Computed values

PdAu in Pm-3m, (110) surface, 13.7 Å film by rev-vdW-DF2 -> work function 5.55 eV
Li4NH, thin film exposing the (001) face, ca. 10 Å thick, outermost lithium exchanged for silver by BLYP -> ionization energy 4.43 eV
C15 SrPd2 by DFT (PBEsol) -> density of states within about 0.4 eV of the Fermi level 0.452 states/eV per atom
HgS in P6_3mc, (10-10) face, t_film = 7.4 Å by DFT-LDA -> ionization energy 5.80 eV; vs experiment: HgS (phase not stated): ionisation energy = 5.9 eV (photoelectric threshold)
alpha-WO3 in P4/ncc, N incorporated on the O sublattice (next to 1 W), x_N = 8.33% by r²SCANh -> calculated gap between filled and empty levels 0.000 eV, net spin moment of the cell 1 μB, largest spin moment on one atom 0.546 μB
CoFe2 in Cmmm, (010) face, t_film = 5.9 Å by PET-OMat-S (machine-learned potential) -> surface energy 2.39 J/m2
NaLiNb2Br12 in Pc, sheet, 1 layer by HSE06@PBE -> calculated band gap 2.87 eV
ordered Cd0.25Hg0.25Mg0.25Zn0.25Se in Aem2 by PET-MAD-S 1.6 (machine-learned potential) -> bulk modulus 50 GPa
Y2Sc3N5 in R-3m, neutral N monovacancy (site 2 of 3), pure-element reservoirs, 30-atom supercell by PET-OMat-S+D3(BJ) (machine-learned potential) -> defect formation energy 3.58 eV
LiCu3Al4O8 in C2, Zn incorporated on the Al sublattice (site 1 of 3), on 1 of 8 sublattice sites by DFT (PBEsol) -> net spin moment of the cell 0.999 μB, largest spin moment on one atom 0.274 μB
HInO2 in Pmn2_1 by SevenNet-l3i5 (machine-learned potential) -> energy of formation -1.39 eV/atom
Na3Cl2Br in P-6m2 by LAK -> mean electron mass 0.41 m_e
Ca2NI in R-3m by HSE06@PBE -> calculated smallest direct gap 3.590 eV
PbSn2C3 in P3m1, In incorporated on the Sn sublattice (site 2 of 2), on 1 of 8 sublattice sites by DFT (r2SCAN) (remark: doubtful: it includes the strain energy of another functional's geometry) -> substitution energy 0.83 eV
ordered AlAs0.25P0.75 in P-43m by revPBE+D3(BJ) -> hole mass (harmonic mean over directions) 0.334 m_e, shear modulus (Hill average) 45.47 GPa, Young's modulus (Hill average) 116.4 GPa, highest zone-centre vibration of the computed cell 443.2 cm⁻¹, energy of mixing from AlP and AlAs in the F-43m structure 5.165 meV/atom, Poisson's ratio (Hill average) 0.280
Cs3BrI2 in P4/mmm, (110) surface, 12.5 Å film by RPBE -> ionization energy 4.97 eV